DFT results

formula & system & theory & remark & ΔE_ads per H2O vs. the bare slab (exothermic if negative) [eV] \\
\hline
a free-standing (101) film of 6 cation layers cut from polar orthorhombic (Pmn21) HfO2 & indexed on a 3.4 × 5.1 × 3.8 Å cell, with 2 H2O taken up on each face per 26 Å² cell, faces named by its polarization as cut & r2SCAN on r2SCAN+rVV10 geometries & the same calculation in r2SCAN+rVV10 missed its lab check; the film left that phase as it relaxed, and what it became depends on the search; rough, as the bare film leaves this phase & -1.315 \\